Calculated properties

[r2SCAN meta-GGA] TiNbGaC (space group #187): elastic constant C33 = 289.9 GPa, elastic constant C44 = 130.6 GPa, Poisson's ratio (Hill average) = 0.226, longitudinal speed of sound in a polycrystal = 7.038 km/s, transverse speed of sound in a polycrystal = 4.186 km/s, elastic Debye temperature = 573.2 K
[HISS] Mo3Ru2Cu3 (space group #155): elastic constant C33 = 326.2 GPa, elastic constant C44 = 69.46 GPa, Poisson's ratio (Hill average) = 0.338, longitudinal speed of sound in a polycrystal = 5.737 km/s, transverse speed of sound in a polycrystal = 2.841 km/s, elastic Debye temperature = 397.1 K
[r2SCAN meta-GGA] CuIn5S4Se4 (space group P-42m): elastic constant C33 = 49.23 GPa, elastic constant C44 = 24.59 GPa, Poisson's ratio (Hill average) = 0.281, longitudinal speed of sound in a polycrystal = 3.536 km/s, transverse speed of sound in a polycrystal = 1.951 km/s, elastic Debye temperature = 217.3 K
[rVV10] BaRuAs (space group #129): elastic constant C33 = 29.51 GPa, elastic constant C44 = 9.16 GPa, Poisson's ratio (Hill average) = 0.243, longitudinal speed of sound in a polycrystal = 3.097 km/s, transverse speed of sound in a polycrystal = 1.806 km/s, elastic Debye temperature = 194.6 K
[DFT (PBEsol)] Ti2CoPd2Si4 (space group P-3m1), on the lattice of Ti2CoNi2Si4: elastic constant C33 = 320.0 GPa, elastic constant C44 = 10.65 GPa, Poisson's ratio (Hill average) = 0.440, longitudinal speed of sound in a polycrystal = 6.712 km/s, transverse speed of sound in a polycrystal = 2.198 km/s, elastic Debye temperature = 311.6 K
[DFT (PBEsol)] Ba2RuCdN (space group P4/mmm), on the lattice of Ba2RuZnN: elastic constant C33 = 292.7 GPa, elastic constant C44 = 25.84 GPa, Poisson's ratio (Hill average) = 0.310, longitudinal speed of sound in a polycrystal = 4.015 km/s, transverse speed of sound in a polycrystal = 2.106 km/s, elastic Debye temperature = 242.8 K
[HSE06 hybrid DFT] Ru2CoAl4 (space group #123): elastic constant C33 = 315.7 GPa, elastic constant C44 = 82.23 GPa, Poisson's ratio (Hill average) = 0.272, longitudinal speed of sound in a polycrystal = 6.907 km/s, transverse speed of sound in a polycrystal = 3.863 km/s, elastic Debye temperature = 532.3 K
[HSE06 hybrid DFT] Sc4AlC2Pb (space group P-6m2): elastic constant C33 = 211.6 GPa, elastic constant C44 = 57.50 GPa, Poisson's ratio (Hill average) = 0.216, longitudinal speed of sound in a polycrystal = 6.087 km/s, transverse speed of sound in a polycrystal = 3.663 km/s, elastic Debye temperature = 458.7 K